Q: What does DFT (r2SCAN) give for Mo2RuB2 (P4/mbm)?
A: The formation energy is -0.3 eV atom⁻¹.

Task: estimate the hybrid DFT (HSE06) result for Ag2HgSnSeS3 (P1).
Answer: formation energy -0.3 eV atom⁻¹

Q: What does DFT (r2SCAN) give for SrMg (Pm-3m) (no spin)?
A: The formation energy is 0.0 eV atom⁻¹.

Q: What does DFT (PBEsol) give for Sc6Se2S3 (C2/m)?
A: The formation energy is -1.7 eV atom⁻¹.

Q: What does hybrid DFT (HSE06) give for LiAlS2 (I-42d)?
A: The formation energy is -1.4 eV atom⁻¹.

Task: estimate the DFT (r2SCAN) result for V4SiC2 (P63/mmc).
Answer: formation energy -0.5 eV atom⁻¹

Q: What does DFT (r2SCAN) give for MgMn6Sn6 (P6/mmm)?
A: The formation energy is -0.1 eV atom⁻¹.

Q: What does hybrid DFT (HSE06) give for Y3Cu4W8SbO32 (C2) (ISPIN = 1)?
A: The formation energy is -2.1 eV atom⁻¹.